Computed values

Crystal	Space group	Case	Functional	Remark	Electron affinity [eV]	measured
monoclinic Ba$_{2}$GdCl$_{7}$	P2$_{1}$/c, #14	(010) face, top layer Cl, then Gd, from the bulk band edges	r2SCAN+rVV10	-	3.76	-
orthorhombic Sr$_{2}$SnS$_{5}$	P2$_{1}$2$_{1}$2, #18	(041) face, top layer 2 S (out of SnS$_{5}$), then Sr$_{4}$S$_{3}$, 2 S, SnS$_{3}$ (out of SnS$_{5}$) and Sn, from the bulk band edges	r²SCAN	-	4.20	-
monoclinic SrB$_{2}$S$_{4}$	P2$_{1}$/c, #14	(001) face, top layer Sr, then BS, from the bulk band edges	HSE06	-	2.09	-
thenardite-type cadmium orthosilicate	-	(111) face, top layer Cd, then O, from the bulk band edges	r²SCAN	-	3.45	-
orthorhombic MgSi$_{2}$B$_{12}$	Pnma, #62	(101) face, top layer B, then SiB$_{3}$, from the bulk band edges	HSE06	-	2.73	-
triclinic ZnInGaTeSe$_{3}$	P1, #1	(001) face, top layer half a plane of Te, then Ga, from the bulk band edges	r2SCAN+rVV10	-	4.33	-
tetragonal Ba$_{3}$Sc$_{2}$O$_{5}$S	P4/mmm, #123	(001) face, top layer half a plane of S, then Ba, from the bulk band edges	r²SCAN	-	1.92	-
monoclinic CuGaTeSe	Cc, #9	(110) face, top layer Cu, then Te, from the bulk band edges	r2SCAN+rVV10	-	4.22	-
NaCaIrH6	F-43m	(110) surface, ending in 2 H over NaCaIrH2, from the bulk band edges	r²SCAN	-	2.51	-
hexagonal BeO (beryllium monoxide)	P6$_{3}$/m, #176	(10$\bar{1}$0) face, top layer BeO, then Be, from the bulk band edges	r²SCAN	-	0.57	BeO (P63mc): electron affinity = 1.5 eV
huntite-type neodymium iron borate	-	(11$\bar{2}$3) face, top layer O, then half a plane of O, Nd, half a plane of B, half a plane of O, O, BO, half a plane of Fe and O, from the bulk band edges	r2SCAN+U	4f levels left out	4.16	-
orthorhombic K(NH$_{3}$)$_{2}$NH$_{2}$	C222$_{1}$, #20	(100) face, top layer half a plane of K, then 2 H, from the bulk band edges	HSE06	-	-0.18	-